- bismuth titanate (space group C2/m, monoclinic): optB88-vdW CBM effective mass 0.44 m_e
- Al2 Rh1 (space group P4/mmm, tetragonal): DFT (r2SCAN) (remark: without LO-TO splitting) highest optical phonon frequency at Γ 362 cm⁻¹
- Cu3Au-type MnNi3: DFT (PBEsol) (remark: doubtful) average vF 2.348 10⁵ m/s
- Ca2ScTaO6 (space group Pmm2): MACE-MPA-0 (machine-learned potential) GH 48.48 GPa, Young's modulus (Voigt–Reuss–Hill average) 125.7 GPa, isotropic Poisson ratio (VRH) 0.296, polycrystalline longitudinal elastic wave velocity vl 5.840 km/s, vt (polycrystal) 3.144 km/s, Debye temperature ΘD from the average sound velocity 437.6 K
- B2 nickel monoaluminide, ε_biax = +0.8% in the (111) plane: DFT (PBE) mean density of states in a window of roughly ±0.2 eV centred on EF 0.421 states/eV per atom, average vF 7.240 10⁵ m/s, strain energy per atom 1.715 meV/atom, average in-plane stress (tensile positive) 2.757 GPa
- Mo1 Nb1 Si6 V1 (space group P2, monoclinic): rev-vdW-DF2 ΔHf -0.42 eV atom⁻¹
- lanthanum tantalate (space group P2/c, monoclinic): DFT (PBE) calculated density 7.586 g/cc, average nearest-neighbor distance 2.010 angstrom, length of lattice vector a 5.333 angstrom, cell parameter along the b axis 5.766 angstrom, c 5.502 angstrom, conventional-cell β 96.64 deg
- Ca1 O9 Pb2 Zr3 (space group Amm2, orthorhombic): MACE-MPA-0 (machine-learned potential) volume per atom 15.1 Å^3/atom
- Ge1 S1 Se3 Sn1 (space group P3m1, trigonal), ε_biax = -0.8% in the (0001) plane: r2SCAN+D3(BJ) length of lattice vector a 3.639 angstrom, c 12.31 angstrom, calculated density 5.415 g/cc, average nearest-neighbor distance 2.583 angstrom, shortest Se–X distance (X in the first shell) 2.567 angstrom, maximum first-shell bond length around selenium 2.659 angstrom
- Hf2 S4 Se2 Zr1 (space group P3m1, trigonal), ε_biax = +1% in the (0001) plane: PBE+D3(BJ) hole effective mass mh* harmonically averaged over directions 0.316 m_e, strain energy per atom 1.987 meV/atom, average in-plane stress (tensile positive) 1.515 GPa
- zirconium disulfide (space group Fm-3m, cubic): DFT (r2SCAN) elastic constant C11 237.7 GPa, elastic constant C12 47.85 GPa, elastic constant C44 -1.27 GPa
- silicon carbide (space group P6_3mc, hexagonal): HSE06@PBE calculated band gap Eg 2.91 eV [lab value: SiC (4H, P63mc): band gap = 3.23 eV (approximate)]
- strontium titanate (space group P4mm, tetragonal): GW (G0W0@PBE) calculated smallest valence-to-conduction band gap at the same k-point 3.937 eV [lab value: SrTiO3 (cubic perovskite): smallest direct gap = 3.75 eV (Γ-Γ)]
- ordered Hg0.5Zn0.5S (space group P3m1, trigonal): DFT (PBE) volume per atom 23.4 Å^3/atom
- Hg3 Mg3 S8 Zn2 (space group C2/m, monoclinic): DFT (PBE) CBM effective mass 0.24 m_e
- Ca2 O8 Te1 W1 (space group I-4, tetragonal), ε_biax = -1% in the (100) plane: DFT (r2SCAN) (remark: doubtful) hole effective mass mh* harmonically averaged over directions 2.939 m_e